At the GFN1-xTB (tight binding) level, CoNi4Si10 (space group I4/mmm) shows a volume of 14.7 Å^3/atom. At the optB88-vdW level, 2H-SiGe shows a calculated smallest valence-to-conduction band gap at the same k-point of 0.419 eV. According to PET-OMAD-S+D3(BJ) (machine-learned potential), hexagonal In2MgGeO6 (space group P-6m2) (external pressure of 6 GPa) has a volume of 11.3 Å^3/atom. According to GGA-PBE, orthorhombic HfPtSi4 (hafnium platinum silicide) (space group Amm2) (external pressure of 4 GPa) has a unit-cell parameter a of 4.335 Å, a lattice parameter b of 3.492 Å, a cell length c of 11.92 Å, a D_calc of 8.942 g cm⁻³, a ⟨dNN⟩ of 2.578 Å and an average Pt-site bond length (10 nearest neighbors) of 2.689 Å.